{"formula": "half-Heusler ZrNiGe (110) surface", "case": "slab thickness = 8.2 Å", "xc": "DFT-PBEsol", "γ_surf [J m⁻²]": 2.32}
{"formula": "GaB2As2Sb (100) surface", "sg": "No. 44", "case": "slab thickness = 5.3 Å", "xc": "DFT-r2SCAN", "γ_surf [J m⁻²]": 0.81}
{"formula": "MnGa3", "sg": "No. 69", "xc": "BLYP", "DOS within ~0.4 eV of EF [states/eV per atom]": 0.514, "spin polarisation in the vicinity of the Fermi level [%]": 0.21, "largest local magnetic moment (spin contribution) [Bohr magnetons]": 2.942}
{"formula": "SnGeTe2 (010) surface", "sg": "No. 8", "case": "slab thickness = 8.6 Å", "xc": "HISS", "remark": "doubtful: it includes the strain energy of another functional's geometry", "γ_surf [J m⁻²]": 0.16}
{"formula": "A15 V3Al", "case": "silver substituting for aluminum, with 25% silver", "xc": "DFT-HSE06", "DOS within ~0.4 eV of EF [states/eV per atom]": 0.746, "spin polarisation in the vicinity of the Fermi level [%]": -3.84, "total spin moment ms of the cell [Bohr magnetons]": 3.94, "largest local magnetic moment (spin contribution) [Bohr magnetons]": 0.260}
{"formula": "NbS", "sg": "P-3m1", "case": "Co substituting for Nb, 1 in 18", "xc": "MACE-MPA-0 (machine-learned potential)", "energy of substitution [eV]": 1.15}
{"formula": "VRu2Zn", "sg": "No. 123", "case": "neutral zinc vacancy defect, simulation box of 32 atoms", "xc": "DFT-PBEsol", "DOS within ~0.4 eV of EF [states/eV per atom]": 0.791}
{"formula": "Y2Ru2O7", "sg": "No. 227", "xc": "DFT-PBEsol", "cell parameter a [Å]": 10.07, "expt.": "a = 10.143 Å (pyrochlore, neutron powder diffraction)"}